First-principles data

| crystal | symmetry | case | theory | remark | result |
|---|---|---|---|---|---|
| interstitially incorporated Ca in amorphous Si3N4 | - | averaged over the lowest-energy site in each cell | DD-PBE0 on r2SCAN geometries | not checked against measurements; a learned potential made the glass; the guest binds to a flaw of the glass in some cells; a charge between them is left out, as it didn't stay on the guest | charge-state transition level (2+/0) referenced to the VBM 2.35 eV |
| a free-standing (010) film of 6 cation layers cut from monoclinic (P21/c) HfO2 | - | with 2 × (O replaced by NH) on each face per 26 Å² cell | one-shot HSE06 on r2SCAN+rVV10 orbitals and geometries | not checked against measurements; sensitive to the arrangement of H; the k-mesh can miss a band edge | ionisation potential averaged over the two faces 6.49 eV; electron affinity averaged over both surfaces 1.07 eV; theoretical band-gap energy (counting any surface states) 5.41 eV |
| LaNiSn | Pnma | r2SCAN structure, axes b < c < a | DFT-r2SCAN | - | ⟨vF⟩ 3.24 ×10⁵ m/s |
| β-Si3N4(0001) terminated with 6.0 NH2 and 6.0 NH groups per nm² | - | reaction N-H* + SiH(NMe2)3 → N-Si(NMe2)3* + H2 (first ligand exchange), periodic surface cell, 1.50 nm² | r2SCAN+rVV10 | - | ZPE shift of the forward reaction barrier, from the adsorbed state -0.13 eV; zero-point vibrational energy (ZPVE) correction to the TS energy, relative to the separated reactants -0.12 eV; zero-point energy correction to the adsorption energy before reaction 0.01 eV; change in zero-point energy from the separated reactants to the separated products -0.25 eV |
| AlN(0001) with 75% of the surface Al atoms bearing NH2 and 25% bearing NH3 | - | reaction N-H* + MoOCl4 → N-MoOCl3* + HCl, at a gas pressure of 10 Pa, in a 1.00 nm² simulation cell | transition-state theory on HSE06-D3(BJ)//r2SCAN+rVV10 | r2SCAN+rVV10 missed its lab check on sticking probabilities; other bonds change too; the polar slab has an unscreened field | log10 of the fraction of impinging molecules that react at 250 °C -4.5 |
| α-quartz SiO2 | P3221 | P on Si's site next to interstitial H, charge -1, spin 1/2, about C1 symmetry, nucleus: Si with 4 O at 1.59 to 1.63 Å, 2.96 Å from the atom with the most spin | DD-PBE0 on HSE06 geometries | this charge is never the stable one; the isotropic part lacks core polarization | isotropic part of the ²⁹Si hyperfine tensor 6.66 MHz; A_dip(²⁹Si) (A∥ = A_iso + 2A_dip) -0.47 MHz |
| an O vacancy with 2 N in place of 2 O beside it near the interface of amorphous SiO2 on amorphous InGaZnO4 (model 2) | - | 3.2 Å into the amorphous InGaZnO4 from interface 1 | HISS | one site in one model; a nearby site is lower; a lower state of another sort isn't counted; a lower structure may be missing; the defect moves or rebonds away from this site; includes a wider rearrangement of the stack; an unsure charge correction; not checked against measurements | ΔE of passivation exchanging atoms with molecular N2 and O2 (negative means exothermic), EF = midgap of amorphous InGaZnO4 2.94 eV |
| otherwise hydrogen-terminated Ge(110) surface | - | cell's unreacted Ge-H bonds (9, held in place) around the step GeH3* → GeH* + H2(g) (at two bonded surface atoms (Ge-GeH3 and Ge-H)), supercell cross-section 1.4 nm² | PBEsol Born charges | not checked against measurements; rough, from few k-points | ΣI_IR of their stretches (before the step, E ∥ surface normal) 114 km/mol |
| H elimination from adsorbed cyclo[CH2CH2CH2CH2CHCH] to adsorbed cyclo[CH2CH2CH2CHCHCH] plus adsorbed H on the Si-terminated Mo3Si(110) surface | - | - | RPBE//rev-vdW-DF2 | - | saddle-point energy with respect to the gaseous reactant 1.15 eV |
| H2 adsorbed on the bare (111) facet of Cu | - | coverage 1.14 per nm², reacted: split into 2 × H (on Cu), 1 H-H bond opened | r2SCAN+rVV10 | this method missed its lab check; other products may be lower | energy of reactive adsorption from the gas phase, negative for exothermic adsorption -0.35 eV |
| gas-phase reaction AsH2(OiPr) → AsH + iPrOH | - | - | PBE0-D3(BJ) | not checked against measurements; the products need a change of spin | Δ‡H at 298 K (one step) 201.4 kJ/mol; one-step entropy change on activation at 298 K and 1 bar 0 J/(mol K) |
| perovskite SrTiO3 with 1 Hf for Ti in 4 formula units | - | (001) film clamped to the lattice of SrVO3, space group P4 | HSE06 on r2SCAN+rVV10 geometries | not checked against measurements; for one orientation of the dopants | theoretical band-gap energy 3.79 eV |